Simulation summary

## a-InGaZnO4 (low density, 4.75 g/cc), In atom (bonded to 5 O at 2.04 to 2.36 Å), undefected host, quenched structure no. 1
r2SCAN meta-GGA results
remark: such values missed their lab check, which had only other elements; a learned potential made the glass
¹¹⁵In quadrupolar coupling constant C_Q: 257 MHz
quadrupolar asymmetry parameter η_Q: 0.75